{"formula": "MnThV2O8", "sg": "I-4m2", "xc": "r2SCAN+U", "E_f [eV atom⁻¹]": -2.8}